When a P4mm PbTiO3(001) ferroelectric capacitor with SrO-terminated SrRuO3(001) top and bottom electrodes in short circuit (21 cation planes thick, ending in TiO2, cubic perovskite SrRuO3 strained to fit the film, abrupt single-domain model) is calculated with RPBE on r2SCAN+rVV10 geometries (remark: the same calculation in HSE06 missed its lab check; sensitive to spin; carriers spilled into the film in r2SCAN+rVV10, so barriers and fields reflect a pinned band edge, not the interface), the n-type Schottky barrier with polarisation pointing away from the interface is 1.30 eV, the electron SBH at the interface on the head side of the polarization vector is -0.22 eV, the p-type Schottky barrier with polarisation pointing away from the interface is 0.38 eV and the hole barrier height for polarization directed toward the interface is 1.90 eV.

We ran PBEsol with a finer k-mesh on r2SCAN+rVV10 geometries on a P4mm BaTiO3(001) ferroelectric capacitor with SrO-terminated SrRuO3(001) top and bottom electrodes in short circuit (17 cation planes thick, ending in TiO2, at -2% biaxial strain, cubic perovskite SrRuO3 strained to fit the film, abrupt single-domain model) (remark: the same calculation in HSE06 missed its lab check; sensitive to spin; a band edge is near the Fermi level in r2SCAN+rVV10, so carriers may spill into the film) and found that its n-type Schottky barrier with polarisation pointing away from the interface is 1.07 eV, its electron SBH at the interface on the head side of the polarization vector is -0.02 eV, its p-type Schottky barrier with polarisation pointing away from the interface is 0.78 eV and its hole barrier height for polarization directed toward the interface is 1.87 eV.